DFT results

PBEsol predicts that bcc gold (remark: doubtful) has a mass density of 18.84 g/cm³, an average nearest-neighbor distance of 2.825 Å and an average distance from the Au site to its 8 nearest neighbors of 2.825 Å. Experimentally, Au (fcc, Fm-3m) has a density of 19.29 g/cm³ (293 K).
vdW-DF-C09 gives WTaSe2Te2 (P-6m2) (+1.6% [1-100] uniaxial strain) a computed bandgap of 0.00 eV.
r2SCAN predicts that LaBiFe2O6 (R3) ((0001) biaxial strain, ε = +0.8%) has a net magnetic moment μ of 1.00 μ_B/atom.
PET-OMat-S (machine-learned potential) predicts that Ti2Nb3VN6 (Cm) ((001) biaxial strain, ε = -1%) has an E_strain of 3.496 meV/atom and a direction-averaged in-plane stress σip (positive for tension) of -5.594 GPa.
PBE gives TiTaO4 (I-4m2) (-1% uniaxial strain along [100]) a lattice parameter c of 9.927 Å, a mass density of 6.369 g/cm³, an average nearest-neighbor distance of 1.995 Å, a d_min(O–first shell) of 1.984 Å, a d_max from O to its first coordination shell of 2.119 Å and an average Poisson strain of 0.510 %.
LDA gives Al2SeS (R3m) (using the Ga2SeS cell parameters) a computed Eg (direct) of 1.768 eV.
PBE gives TaW6 (Fmmm) a mass density of 18.57 g/cm³, an average nearest-neighbor distance of 2.751 Å, an a-axis lattice constant of 3.199 Å, a unit cell dimension b of 4.536 Å, a lattice parameter c of 31.65 Å and an average distance from the Ta site to its 8 nearest neighbors of 2.798 Å.
r²SCAN+D3(BJ) gives PbCuSe2 (P4/mmm) an average DOS within approximately ±0.2 eV of the Fermi level of 0.581 states/eV per atom and an average Fermi velocity of 5.220 10⁵ m/s.